Simulation summary

r²SCAN predicts that triclinic Zr₆RuO in P-1, triclinic has an ε_2^inter(0.5 eV) of 67, an ε_2^inter(0.75 eV) of 45, an ε_2^inter(1 eV) of 36, an ε_2^inter(1.25 eV) of 32, an ε_2^inter(1.5 eV) of 31 and an ε_2^inter(2 eV) of 25. HSE06 predicts that monoclinic C₅H₅N₃O₄ in P2₁/c, monoclinic has a calculated band gap E_g of 3.97 eV. r²SCAN predicts that rhombohedral Sr₂Au₆ZnSi in R-3m, rhombohedral has a plasma frequency of 4.66 eV, a √⟨v_F²⟩ of 7.25 ×10⁵ m/s, a λ × ρ_0 of 17.0 ×10⁻¹⁶ Ω m², a lowest Drude plasma frequency of 3.83 eV, a largest intraband plasma frequency of 5.02 eV and an electrical resistivity times electron mean free path (ρ·λ) for transport along the best axis of 15.2 ×10⁻¹⁶ Ω m². r²SCAN predicts that hexagonal Cu₃Au₃Ga in P6₃/m, hexagonal has a NN Cu–Cu separation of 2.56 angstrom and an Au–Ga nearest-neighbor distance of 2.58 angstrom.